wurtzite CoO(0001) with 5.7 bridging OH per nm² (a model of native cobalt oxide), reaction O-H* + RuCpEt(CO)2 → O-Ru(C5H5)(CO)2* + C2H6 (RuCpEt(CO)2 = dicarbonyl(cyclopentadienyl)(ethyl)ruthenium), 1.40 nm² periodic slab, gas held at 10 Pa | transition-state theory on r2SCAN+rVV10 (remark: this method missed its lab check on sticking probabilities; with estimated vibrations) | base-10 logarithm of the Arrhenius A factor for reaction from the adsorbed precursor state in s⁻¹ at 250 °C 11.9 | log k (base 10, k in s⁻¹) for the surface reaction from the adsorbed state at 250 °C -3.2
bare Cu(111), reaction AlEt3 → C6H14Al* + H* (by C-H scission; AlEt3 = triethylaluminium) at a full inhibitor layer of aniline (bound by aniline → C6H6N* + ½ H2; 5.4 per nm²), less one molecule per cell,, 1.48 nm² cell, gas at 10 Pa | transition-state theory on optB88-vdW//r2SCAN+rVV10 (remark: not checked against measurements; with estimated vibrations) | Arrhenius activation energy for reaction from the adsorbed state (250 °C) 1.14 eV | log k (base 10, k in s⁻¹) for the surface reaction from the adsorbed state at 250 °C 1.5 | base-10 logarithm of the reverse rate coefficient in s⁻¹ at 250 °C 11.2 | log10 γ (γ = reaction probability per collision) at 250 °C -8.5
a-HfO2 with a surface OH coverage of 6.7 per nm², reaction C3H3N2* + H* → imidazole at a full inhibitor layer of imidazole (bound by imidazole + OH* → C3H3N2* + H2O; 3.3 per nm²), cell footprint 1.19 nm² | transition-state theory on ωB97M-V//r2SCAN+rVV10 (remark: r2SCAN+rVV10 missed its lab check on layers' densities and losses; one patch of a glass that a learned potential made) | base-10 logarithm of the forward rate constant in s⁻¹ at 250 °C 11.0
clean tungsten (110) surface, reaction [C6H5S]* + HfCl4 → Cl* + [C6H5S]HfCl3* at a full inhibitor layer of benzenethiol (bound by PhSH → C6H5S* + ½ H2; 2.0 per nm²), less one molecule per cell,, cell footprint 1.48 nm² | r2SCAN+rVV10 | d_TS(Hf–S), reacting atoms 2.65 Å | d_TS(Hf–Cl), reacting atoms 3.16 Å | d_TS(Cl–W), reacting atoms 2.51 Å